{"formula": "TiPd2In2", "sg": "Pmmn", "xc": "r2SCAN meta-GGA", "plasma energy ħω_p [eV]": 3.58, "root-mean-square Fermi velocity [×10⁵ m/s]": 4.41, "figure of merit ρ0λ [×10⁻¹⁶ Ω m²]": 18.5, "smallest principal plasma frequency [eV]": 1.71, "largest intraband plasma frequency [eV]": 4.46, "product of resistivity and electron mean free path along the most favourable axis [×10⁻¹⁶ Ω m²]": 12.5}